DFT results

[DFT-r2SCAN] DyRu2P2 in I4/mmm, no. 139: highest vibration at Γ, without the longitudinal shift = 420 cm⁻¹, lowest optical vibration = 102 cm⁻¹, root-mean-square frequency of the vibrations = 245 cm⁻¹
[DFT-r2SCAN] Sr2Mg2AgP3 in P6_3/mmc, no. 194: mean electron effective mass = 0.42 m_e